With r²SCAN, we obtain for L10 PtHg a product λ⟨ω²⟩ of EPC constant and mean square phonon frequency of 16.6 meV² and an α²F-weighted log-average phonon energy from r2SCAN of 8.0 meV.